Calculated properties

At the r2SCAN level, Mo2WV (space group Fm-3m, No. 225) shows a states at the Fermi level per eV per atom of its element (V 3d) of 0.47, a states at the Fermi level per eV per atom of its element (W 5d) of 0.27 and a states at the Fermi level per eV per atom of its element (Mo 4d) of 0.39.
According to r2SCAN, MgSr6Te8O22 (space group P1, No. 1) has a volume of 17.6 Å³ per atom.
According to r2SCAN, CePa9O20 (space group P-1) has a states at the Fermi level of 0.16 per eV per atom.
According to r2SCAN, CsCl-type LuHg (space group Pm-3m) has a theoretical band gap of 0.00 eV.
According to r2SCAN+rVV10, ReTe2 (space group P-1, No. 2) has a hole mass (at 14° from [111]) of 0.42 m_e, a hole mass (at 18° from a) of 1.2 m_e and a hole mass (at 18° from [01−1]) of 1.6 m_e.
At the r2SCAN level, ScY2CaAs4 (space group P2/m, No. 10) shows a mean Bader basin volume (Ca) of 13.3 Å³, a mean Bader basin volume (Y) of 15.6 Å³, a mean Bader basin volume (Sc) of 11.8 Å³ and a mean Bader basin volume (As) of 33.9 Å³.
According to HSE06, KOsP (space group P4/nmm) has a theoretical band gap of 0.00 eV.
According to r2SCAN+U+rVV10, CrHgKCl6 (space group P-31c, No. 163) has an energy above hull of 35 meV/atom, a density of 3.42 g/cm³ and a formation energy with spin-orbit coupling of -1.368 eV/atom.
At the r2SCAN+rVV10 level, C13H10Ag3As2NO5 (space group P-1, No. 2) shows a mean Bader charge (Ag) of 0.63 e, a mean Bader charge (C) of -0.02 e, a mean Bader charge (As) of 2.46 e, a mean Bader charge (O) of -1.18 e, a mean Bader charge (N) of -1.42 e and a mean Bader charge (H) of 0.07 e.
At the r2SCAN+rVV10 level, AgKCsP (space group P21/m, No. 11) shows a volume of 30.6 Å³ per atom.
According to r2SCAN+rVV10, Ba4Pt2Bi5 (space group P2/m) has a mean interband ε2 from 800 to 2500 nm of 25.
At the r2SCAN level, Mg6RhGa2 (space group P-62m) shows a wavelength (dip in reflectance) of 420 nm and a reflectance (dip in reflectance) of 66 %.